{"formula": "In₃Ga₂AlN₆", "sg": "P3m1, #156", "case": "under uniaxial strain of -0.5% in the [0001] direction", "xc": "DFT-PBEsol", "energy relative to the unstrained cell [meV/atom]": 0.317, "uniaxial stress, positive in tension [GPa]": -1.432}
{"formula": "ZrTa₂HfN₄", "sg": "Cmmm, #65", "case": "at 3 GPa", "xc": "WC", "volume [Å³ per atom]": 11.0}